DFT results

Q: What does r2SCAN+rVV10 give for the etch step (*Si)(*SiH)2SiH + HF(g) → (*Si)(*SiH)SiHF + *SiH2 (HF breaking the Si-Si chain bond) on Si(110), with one H on each top Si atom (1.25 nm² cell) (remark: its k-points omit Γ, so the gap may be too wide)?
A: The energy of the highest occupied state of the initial slab, referenced to vacuum is -5.31 eV and the slab conduction band minimum (CBM) including surface states, relative to vacuum, before reaction is -3.23 eV.

Task: estimate the r2SCAN+rVV10 result for the etch step (*N)3Si(NH2) + HF(g) + NH3(g) → (*N)2SiF(NH2) + *NH + NH3(g) (HF breaking the Si-N back bond, with NH3 as the proton's relay) on a-Si3N4 surface at coverages of 4.3 nm⁻² for NH2 and 4.3 nm⁻² for NH (initial coordination shell of the reacting Si: 4 N at 1.73, 1.73, 1.79 and 1.79 Å, scissile bond 1.79 Å, supercell area 1.16 nm²) (remark: one patch of a glass that a learned potential made; one site of one small amorphous model; the surface is metastable, as it has a lower form).
Answer: energy of the highest occupied state of the initial slab, referenced to vacuum -4.52 eV and slab conduction band minimum (CBM) including surface states, relative to vacuum, before reaction -0.78 eV

Task: estimate the r2SCAN+rVV10 result for the etch step (*Br)2(*O)3AlBr → the surface without it + AlBr3(g) (AlBr3 leaving; once the site has reacted with 3 HBr) on bare α-Al2O3(0001) (1.37 nm² cell).
Answer: energy of the highest occupied state of the initial slab, referenced to vacuum -6.96 eV and slab conduction band minimum (CBM) including surface states, relative to vacuum, before reaction -2.46 eV

Task: estimate the r2SCAN+rVV10 result for the reaction N-H* + SiH3(NiPr2) → N-SiH3* + HNiPr2 (first ligand exchange) on SiO2(101) (α-cristobalite, 4.9 NH2/nm²) (simulation box cross-sectional area: 1.63 nm2) (remark: the surface is metastable, as it has a lower form).
Answer: energy of the slab's highest occupied state with respect to vacuum prior to reaction -5.93 eV, lowest unoccupied orbital energy of the unreacted slab on the vacuum scale -0.50 eV and change in the supercell dipole moment along the outward surface normal from the pre-reaction surface to the TS 0.09 e Å